SiAs$_4$S$_8$ (I$\bar{4}$) by r2SCAN+rVV10 → E$_{form}$ -0.27 eV per atom
ErZr$_2$TaRu$_4$ (P4/mmm) by r²SCAN → E$_{form}$ -0.61 eV per atom